Task: estimate the r2SCAN+rVV10 result for C12H8AgN5O3 (space group C2) (at 1.5 GPa).
Answer: hole mass (harmonic mean over directions) 3.835 m_e